Computed values

Crystal	Space group	Case	Method	Remark	Result	experiment
tetragonal YOF	P4/nmm	(100) surface, 9.5 Å film	PBEsol	-	γ$_{surf}$ 1.10 J/m²	-
GeC	R-3m	-	PBE	-	volume 12.7 Å³/atom	-
LiLa$_4$AuO$_8$	Cmmm, #65	neutral antisite gold on the lanthanum sublattice (Au$_\text{La}$) (site 2 of 2), 28-atom cell, from the pure elements	PBE+D3	doubtful: it includes the strain energy of another functional's geometry	E$_f$ 9.15 eV	-
Mg$_4$CdZnO$_6$	P2/m, #10	-	r²SCAN	-	calculated maximum gap around the Fermi energy 3.154 eV; calculated highest occupied to lowest unoccupied eigenvalue gap 3.154 eV	-
ordered Ga$_{0.5}$Al$_{0.5}$As	Pmn2$_1$, #31	-	PBE	-	enthalpy of formation -0.40 eV per atom	-
CsNa3O2	C2/m	(100) surface, 20.1 Å film	PBEsol	-	calculated band gap 1.34 eV	-
Hf$_2$ZrTiN$_4$	Pmmm, #47	oxygen-on-nitrogen substitution (O$_\text{N}$) (next to 4 Hf and 2 Ti), 1 in 16	PBEsol	-	DOS within ~0.4 eV of E$_F$ 0.338 states/eV per atom	-
PtNiGeSi	P21/m	(010) surface, 3.6 Å film	PBE	-	γ$_{surf}$ 1.08 J/m²	-
SnGeO4	Pmn21	(100) surface, 9.3 Å film	SCAN	-	calculated lowest direct band-gap energy E$_{dir}$ 0.727 eV	-
theta-alumina (100)	-	17.2 Å film	PBEsol	-	ionization potential (IP) 6.86 eV	-
GeSb$_2$Se$_2$Te$_2$	R3m, #160	neutral antisite antimony on the tellurium sublattice (Sb$_\text{Te}$) (6-fold site), 28-atom cell, from the pure elements	SevenNet-0 (machine-learned potential)	doubtful: it includes the strain energy of another functional's geometry	E$_f$ -0.46 eV	-
Ga$_2$Al$_3$NP$_4$ (010)	Cm, #8	3.7 Å film	PBE	-	ionization potential (IP) 6.04 eV	-
SnSi$_2$	P3m1, #156	neutral silicon self-interstitial (Si$_\text{i}$), 24-atom cell, Sn-rich	r²SCAN	doubtful: it includes the strain energy of another functional's geometry	E$_f$ 2.83 eV	-
InGaAsP	Pmm2, #25	neutral antisite gallium on the arsenic sublattice (Ga$_\text{As}$) (next to 4 Ga), 24-atom cell, from the pure elements	r²SCAN	-	E$_f$ 2.34 eV	-
LiNbO3-type ZnSnO3	R3c	Ga substituting for Zn, 1 in 8	PBEsol	-	calculated maximum gap around the Fermi energy 0.986 eV; calculated highest occupied to lowest unoccupied eigenvalue gap 0.000 eV	undoped ZnSnO3 (R3c): band gap = 3.4 eV
GeSiO4	Cmmm	Al substituting for Si, 1 in 4	PBEsol	-	length of lattice vector a 6.122 Å; b-axis lattice constant 6.137 Å; c lattice constant 2.805 Å; mean distance between the dopant and its 6 nearest neighbours 1.881 Å; volumetric strain based on volume per atom 1.863 %	-